r2SCAN gives an In atom (bonded to 5 O; 3.70 Å from the defect) at an O vacancy holding one H (charge +1; as H on metal; the missing O was bonded to 2 In and 2 Zn; nearest metals Zn at 1.9 Å, In at 2.0 Å, Zn at 2.3 Å, In at 2.4 Å and Ga at 3.4 Å) in amorphous InGaZnO4 (cooled at 3 K/ps) (remark: not checked against measurements; a learned potential made the glass; without the cell's charged background, about 0.2 eV higher per unit of positive charge; with the core hole its sign may differ) an In 1s binding energy shift in the initial-state approximation, relative to the In mean in the pristine film of -0.12 eV and a ΔEB(In 1s, initial state) with respect to the same site in the defect-free cell of 0.09 eV.
r2SCAN predicts that an In atom (bonded to 5 O; to 4 O without the defect; 2.99 Å from the defect) at an O vacancy (charge +2; the missing O was bonded to 3 In; nearest metals In at 2.3 Å, In at 2.5 Å, In at 3.0 Å, In at 3.6 Å and In at 3.7 Å) in amorphous In-Zn oxide (In:Zn = 5:1) (remark: not checked against measurements; a learned potential made the glass; includes a lasting rearrangement of the glass; without the cell's charged background, about 0.2 eV higher per unit of positive charge; with the core hole its sign may differ) has an In 1s binding energy shift in the initial-state approximation, relative to the In mean in the pristine film of 0.26 eV and a ΔEB(In 1s, initial state) with respect to the same site in the defect-free cell of 0.08 eV.
r2SCAN gives an In atom (bonded to 5 O; 3.59 Å from the defect) at an O vacancy (charge +2; the missing O was bonded to 2 In and 1 Ga; nearest metals Ga at 1.3 Å, In at 2.4 Å, In at 2.5 Å, Zn at 2.9 Å and In at 3.3 Å) in amorphous In-Ga-Zn oxide (In:Ga:Zn = 10:1:1) (remark: not checked against measurements; a learned potential made the glass; includes a lasting rearrangement of the glass; without the cell's charged background, about 0.2 eV higher per unit of positive charge; with the core hole its sign may differ) an In 1s binding energy shift in the initial-state approximation, relative to the In mean in the pristine film of 0.17 eV and a ΔEB(In 1s, initial state) with respect to the same site in the defect-free cell of 0.00 eV.
r2SCAN predicts that an In atom (bonded to 4 O; to 5 O without the defect; 3.06 Å from the defect) at an O vacancy holding two H (charge +2; as one H on metal and a hydroxyl; the missing O was bonded to 4 In; nearest metals In at 2.2 Å, In at 2.2 Å, In at 2.5 Å, Zn at 3.0 Å and In at 3.1 Å) in a-InGaZnO (In:Ga:Zn = 2:1:3) (remark: not checked against measurements; a learned potential made the glass; includes a lasting rearrangement of the glass; without the cell's charged background, about 0.2 eV higher per unit of positive charge; with the core hole its sign may differ) has an In 1s binding energy shift in the initial-state approximation, relative to the In mean in the pristine film of 0.50 eV and a ΔEB(In 1s, initial state) with respect to the same site in the defect-free cell of 0.62 eV.
r2SCAN predicts that an In atom (bonded to 5 O; 3.78 Å from the defect) at an O vacancy holding one H (charge +1; as H on metal; the missing O was bonded to 3 Ga; nearest metals Ga at 1.7 Å, Ga at 2.0 Å, Ga at 2.3 Å, Ga at 3.3 Å and In at 3.5 Å) in amorphous In-Ga-O with In:Ga = 1:1 (remark: not checked against measurements; a learned potential made the glass; without the cell's charged background, about 0.2 eV higher per unit of positive charge; with the core hole its sign may differ) has an In 1s binding energy shift in the initial-state approximation, relative to the In mean in the pristine film of 0.30 eV and a ΔEB(In 1s, initial state) with respect to the same site in the defect-free cell of 0.46 eV.